First-principles data

Mg2CoRhGa3 in P2/m (2 + 2 superlattice) was studied in r2SCAN, where its density of states within about 0.4 eV of the Fermi level equals 0.449 states/eV per atom.
B2 GaCo in #221 was studied in PBEsol, where its density of states within about 0.4 eV of the Fermi level equals 0.623 states/eV per atom.
the strontium gold aluminum arsenide Sr2Au3Al4As in #115 was studied in optB88-vdW, where its density of states within about 0.4 eV of the Fermi level equals 0.435 states/eV per atom.
the scandium titanium germanide ScTiGe in #129 was studied in optPBE-vdW, where its density of states within about 0.4 eV of the Fermi level equals 0.901 states/eV per atom.
ζ-Ta4C3 in R-3m was studied in TASK, where its density of states within about 0.4 eV of the Fermi level equals 0.226 states/eV per atom.
Within r2SCAN, intermetallic GdScCu4 in #51 (1 + 1 superlattice) is found to have a density of states within about 0.4 eV of the Fermi level of 0.644 states/eV per atom, a spin polarisation near the Fermi level of 3.86 % and a largest spin moment on one atom of 7.163 μB.
Within r2SCAN, intermetallic CaCo2Ga2 in #70 is found to have a density of states within about 0.4 eV of the Fermi level of 0.618 states/eV per atom.
intermetallic TiWCoAg in #6 was studied in PBEsol, where its density of states within about 0.4 eV of the Fermi level equals 0.769 states/eV per atom and its highest zone-centre vibration of the computed cell equals 316.6 cm⁻¹.
intermetallic Ni2ZnHgGa2 in #47 (1 + 1 superlattice) was studied in PBEsol (remark: doubtful: the average over energy may be far from the value at the Fermi level itself, and can even change the other way), where its density of states within about 0.4 eV of the Fermi level equals 0.409 states/eV per atom.
Within PBEsol, intermetallic Cu3Li in #221 is found to have a density of states within about 0.4 eV of the Fermi level of 0.297 states/eV per atom.
Within optB88-vdW, the calcium platinum rhodium silicide Ca2PtRhSi2 in #11 (2 + 2 superlattice) is found to have a density of states within about 0.4 eV of the Fermi level of 0.564 states/eV per atom.
Within vdW-DF3-opt1, the calcium palladium aluminum germanide CaPdAlGe in #160 is found to have a density of states within about 0.4 eV of the Fermi level of 0.465 states/eV per atom.
the hafnium zirconium titanium telluride HfZrTi2Te8 in #10 (1 + 1 superlattice) was studied in r²SCAN+D3(BJ) (remark: doubtful: the k-mesh, or the interpolation on it, may be too coarse), where its density of states within about 0.4 eV of the Fermi level equals 0.377 states/eV per atom.
Within HSE06, Zr8NiPtGa2 in P422 is found to have a density of states within about 0.4 eV of the Fermi level of 0.903 states/eV per atom.
Within LDA, the zirconium titanium telluride ZrTiTe4 in #12 is found to have a density of states within about 0.4 eV of the Fermi level of 0.483 states/eV per atom.
the lutetium aluminum oxide Lu3AlO in #221 was studied in MS2, where its density of states within about 0.4 eV of the Fermi level equals 0.625 states/eV per atom.